Computed values

r2SCAN+rVV10 gives a Si atom (in a molecule with no bond to the surface; bonded to O and 3 C) of intact adsorbed SiMe3(OMe) on OH- and H-passivated Si(100)-2×1 (one of each per dimer, OH lining one side of the row and H the other) (coverage 0.85 per nm²) (remark: the surface is metastable, as it has a lower form) a r(Si-O) of 1.69 Å, a minimum Si–C bond length of 1.85 Å, a longest Si–C bond of 1.86 Å and a z coordinate relative to the highest non-hydrogen atom of the slab without adsorbate of 2.8 Å. r2SCAN+rVV10 predicts that a Si atom (in a molecule with no bond to the surface; bonded to O and 3 C) of intact adsorbed SiMe3(OEt) on hydroxylated α-Al2O3(0001) surface with 15.3 bridging OH groups per nm² (coverage 0.73 per nm²) has a r(Si-O) of 1.67 Å, a minimum Si–C bond length of 1.85 Å, a longest Si–C bond of 1.87 Å and a z coordinate relative to the highest non-hydrogen atom of the slab without adsorbate of 3.6 Å.